First-principles data

* wurtzite GaN (P6_3mc), F–Be complex (F_i–Be_Ga), charge -1, spin 1/2, about Cs symmetry, nucleus: Ga with 4 N at 1.87 to 1.96 Å, 1.87 Å from the atom with the most spin: hybrid DFT (HSE06) (remark: the isotropic part lacks core polarization) isotropic ⁶⁹Ga hyperfine coupling a -102 MHz, axial ⁶⁹Ga hyperfine coupling b (A∥ = a + 2b) 1.41 MHz
* monoclinic Ga2O3, Ti replacing Ga, charge 0, spin 1/2, on the Ga site with 6 O at a mean 2.00 Å, about Cs symmetry, nucleus: Ga with 6 O at 1.93 to 2.07 Å, 3.07 Å from the atom with the most spin, mean of 2 alike: r2SCAN on HSE06 geometries (remark: the isotropic part lacks core polarization; in a test radical the isotropic part was over 25% off the all-electron value) isotropic ⁶⁹Ga hyperfine coupling a 219 MHz, axial ⁶⁹Ga hyperfine coupling b (A∥ = a + 2b) 1.20 MHz
* InGaZnO4 (indium gallium zinc oxide) (P2/m), Zn–W complex (Zn_Ga–W_In), Ga and Zn ordered in rows, charge +1, spin 1/2, on the In site with 6 O at a mean 2.19 Å, about C1 symmetry, nucleus: Ga with 5 O at 1.84 to 2.12 Å, 3.63 Å from the atom with the most spin: hybrid DFT (HSE06) (remark: the isotropic part lacks core polarization) isotropic ⁶⁹Ga hyperfine coupling a 31.9 MHz, axial ⁶⁹Ga hyperfine coupling b (A∥ = a + 2b) 1.65 MHz
* zinc-blende GaP (F-43m), N on P's site next to S on P's site, charge 0, spin 1/2, about Cs symmetry, nucleus: Ga with 4 P at 2.36 to 2.37 Å, 7.33 Å from the atom with the most spin: r2SCAN on HSE06 geometries (remark: this charge is never the stable one; rough, as it's sensitive to the k-mesh; the isotropic part lacks core polarization; in a test radical the isotropic part was over 25% off the all-electron value) isotropic ⁶⁹Ga hyperfine coupling a 95.2 MHz, axial ⁶⁹Ga hyperfine coupling b (A∥ = a + 2b) 2.42 MHz
* zinc-blende GaAs, Cr replacing Ga, charge 0, spin 3/2, about C3v symmetry, nucleus: Ga with 4 As at 2.44 to 2.46 Å, 3.97 Å from the atom with the most spin, mean of 3 alike: hybrid DFT (HSE06) (remark: the isotropic part lacks core polarization) isotropic ⁶⁹Ga hyperfine coupling a 15.5 MHz, axial ⁶⁹Ga hyperfine coupling b (A∥ = a + 2b) -0.39 MHz
* 4H-SiC, C–Ga complex (C_i–Ga_Si), 4H polytype, charge 0, spin 1/2, on the quasi-cubic site of Si, about Cs symmetry, nucleus: Ga with 5 C at 1.96 to 2.21 Å, part of the defect, 2.2 Å from the atom with the most spin: hybrid DFT (HSE06) (remark: the isotropic part lacks core polarization) isotropic ⁶⁹Ga hyperfine coupling a -7.50 MHz, axial ⁶⁹Ga hyperfine coupling b (A∥ = a + 2b) -1.43 MHz
* monoclinic ZrO2, Sc–Ga complex (Sc_Zr–Ga_Zr), charge -1, spin 1/2, about C1 symmetry, nucleus: Ga with 6 O at 1.92 to 2.11 Å, part of the defect, 2.11 Å from the atom with the most spin: PBEsol on HSE06 geometries (remark: this charge is never the stable one; the isotropic part lacks core polarization) isotropic ⁶⁹Ga hyperfine coupling a -61.0 MHz, axial ⁶⁹Ga hyperfine coupling b (A∥ = a + 2b) -0.94 MHz
* diamond cubic Si (Fd-3m), Ga on Si's site next to Pt on Si's site, charge 0, spin 1/2, about Cs symmetry, nucleus: Ga with 3 Si at 2.39 to 2.41 Å and 1 Pt at 2.50 Å, part of the defect, 2.5 Å from the atom with the most spin: PBEsol on HSE06 geometries (remark: the isotropic part lacks core polarization) isotropic ⁶⁹Ga hyperfine coupling a -23.3 MHz, axial ⁶⁹Ga hyperfine coupling b (A∥ = a + 2b) 3.87 MHz